Computed values

Crystal & System & Theory & Remark & Core-level O 1s binding-energy shift (relative to O bonded to C in gaseous CoCp(CO)2) [eV] \\
\hline
Si(100)-(2×1), with one H on each dimer atom & O atom (in C2HCoO2; bonded to C; one of 2 alike) of the adsorbed product of the step Si-H* + CoCp(CO)2 → Si-Co(CO)2* + CpH, coverage 0.85 per nm² & HSE06 ΔSCF on r2SCAN+rVV10 geometries & not checked against measurements; the product may have lower forms & -1.80 \\